PBEsol predicts that MgAgPdAl2 in P-1 has a volume of 16.5 Å³/atom.
PBEsol gives intermetallic Y2ScCu3 in P4/mmm a volume of 18.9 Å³/atom.
PBEsol gives intermetallic Fe3Al4 in I4/mmm a volume of 12.4 Å³/atom.
r2SCAN predicts that gallium bismuth sulfide (GaBiS2) in R-3m has a volume of 23.8 Å³/atom.
PBEsol gives MnZn11Ga in Cm a volume of 14.9 Å³/atom.
r2SCAN gives ordered Sc0.4In0.4Ga0.2N in Immm a volume of 11.5 Å³/atom.
PBEsol gives Al2V2O7 in C2/c a volume of 11.3 Å³/atom.
r2SCAN gives NiAs-type scandium monotelluride a volume of 25.7 Å³/atom.